First-principles data

At the RPBE//rev-vdW-DF2 level, the reaction SiCl2F* → SiClF* + Cl* on Si/Ti-terminated C54-TiSi2(131) (axes a < b < c) shows an activation barrier from the adsorbed reactant of 0.09 eV.

At the HSE06 ΔSCF on r²SCAN+rVV10 geometries level, an S atom (in F3S; bonded to 3 F, and to O of the surface) of reacted SF4 (split into F3S (on Hf and O) and F (on Hf)) on clean m-HfO2(-111) (adsorbed at a surface density of 0.76 × 10¹⁴ per cm²) (remark: not checked against measurements; other products may be lower; less sure, as electrons probably drifted into a level that the hole pulls down) shows a core-level S 2p3/2 binding-energy shift (relative to S bonded to 4 F in gaseous SF4) of -2.65 eV.